{"formula": "CsLa2CuS4", "sg": "Cmcm", "xc": "an optimally tuned hybrid (PBE-based)", "tuned short-range Fock exchange fraction α [%]": 33.5, "⟨r²⟩ − ⟨r⟩² of the Wannier function used for tuning [Å²]": 2.50}
{"formula": "RbFe2SeS2", "sg": "Cmcm", "xc": "DFT-r2SCAN", "ρ [g/cm^3]": 3.74, "decomposition energy ΔEd (compound minus competing phases) [meV per atom]": 6, "energy of cohesion [eV per atom]": 3.97}
{"formula": "RbNaNi2F6", "sg": "P4/mmm", "xc": "r2SCAN+rVV10", "theoretical energy band gap [eV]": 3.27}
{"formula": "MnFeO2", "sg": "C2/m", "xc": "r2SCAN+U", "ρ [g/cm^3]": 5.57}
{"formula": "LiLu2NbO6", "sg": "Pmn21", "case": "no spin", "xc": "DFT-r2SCAN", "volume [Å³ per atom]": 12.8}
{"formula": "K3TlP2", "sg": "Ibam", "xc": "r2SCAN+rVV10", "ρ [g/cm^3]": 3.01, "energy of cohesion [eV per atom]": 2.36}
{"formula": "RhPd4Zn5", "sg": "P4/mmm", "xc": "DFT-r2SCAN", "heat of formation [eV per atom]": -0.58}
{"formula": "cesium hexafluorosilicate", "sg": "Fm-3m", "xc": "DFT-r2SCAN", "high-frequency dielectric constant ε∞ (r2SCAN)": 1.97}
{"formula": "LiMgN", "sg": "Pnma", "xc": "DFT-HSE06", "volume [Å³ per atom]": 10.2}
{"formula": "CsAuTe", "sg": "R-3c", "xc": "DFT-HSE06", "theoretical energy band gap [eV]": 2.51}
{"formula": "SrMo2O7", "sg": "Pccm", "xc": "DFT-r2SCAN", "magnetic moment per atom [μB per atom]": 0.00}
{"formula": "ZrPtSn", "sg": "P-62m", "xc": "DFT-r2SCAN", "magnetic moment per atom [μB per atom]": 0.00}